Computed values

## Be4In3AlB4S16 (No. 81)
r2SCAN meta-GGA results
density: 3.26 g/cm³
energy above competing phases: 65 meV/atom
cohesive energy: 4.28 eV/atom

## V3FeNi2Si3 (Amm2), double counting: fixed, bands: pbesol, kelvin: 600
PBEsol+DMFT at 600 K with a fixed double counting, paramagnetic results
paramagnet's gap by DMFT: 0.0 eV
mass enhancement by DMFT: 1.77
electronic heat capacity coefficient γ by DMFT, per formula unit: 42.8 mJ/(mol K²)
paramagnet's largest lasting local moment along one axis by DMFT: 0.94 μB
largest instantaneous local moment along one axis by DMFT: 1.99 μB

## Y2FeS4 (No. 8)
r2SCAN+rVV10 results
net magnetic moment: 0.00 μB/atom

## FeNi2Bi (P-1)
r2SCAN+rVV10 results
volume: 16.7 Å³/atom